{"compound": "AgAuCl₄", "space_group": "C2/c", "method": "r2SCAN+rVV10", "stiffness matrix element C11 [GPa]": 31.9, "stiffness matrix element C12 [GPa]": 11.0, "stiffness matrix element C13 [GPa]": 16.2, "stiffness matrix element C22 [GPa]": 26.7, "stiffness matrix element C23 [GPa]": 21.2, "stiffness matrix element C33 [GPa]": 31.0}
{"compound": "La₆In₂C", "space_group": "Fm3̄m", "method": "DFT-r2SCAN", "stiffness matrix element C11 [GPa]": 73.1, "stiffness matrix element C12 [GPa]": 24.3, "stiffness matrix element C44 [GPa]": 27.9}
{"compound": "Nd₂(C₂O₄)₃·6H₂O", "space_group": "P1̄", "method": "r2SCAN+rVV10", "stiffness matrix element C24 [GPa]": -3.8, "stiffness matrix element C25 [GPa]": -2.1, "stiffness matrix element C26 [GPa]": 1.8, "stiffness matrix element C34 [GPa]": 19.1, "stiffness matrix element C35 [GPa]": -8.0, "stiffness matrix element C36 [GPa]": 1.5}
{"compound": "La₂MgZn₆", "space_group": "P3̄m1", "method": "DFT-r2SCAN", "stiffness matrix element C11 [GPa]": 75.8, "stiffness matrix element C12 [GPa]": 45.8, "stiffness matrix element C13 [GPa]": 51.1, "stiffness matrix element C33 [GPa]": 97.6, "stiffness matrix element C44 [GPa]": 26.9, "stiffness matrix element C14 [GPa]": 17.8}